Computed values

Q: What does HSE06 on r2SCAN geometries give for an O atom (bonded to 4 In and 1 Zn at 2.09 to 2.37 Å) in a-InGaZnO₄ cooled at a rate of 3 × 10¹² K/s (quenched sample no. 7, free of defects) (remark: such values missed their lab check; a learned potential made the glass; the sign means little, as η is near 1)?
A: The oxygen-17 quadrupolar coupling C_Q is 0.80 MHz.

Task: estimate the r2SCAN result for an O atom (bonded to 1 In and 2 Ga at 1.82 to 2.14 Å) (the lower in coupling of 2 such) in amorphous mixed oxide of indium, gallium and zinc in the atomic proportions 1:3:2 (quenched sample no. 4, free of defects) (remark: such values missed their lab check; a learned potential made the glass; the sign means little, as η is near 1).
Answer: oxygen-17 quadrupolar coupling C_Q 3.96 MHz and quadrupolar asymmetry parameter ηQ 0.97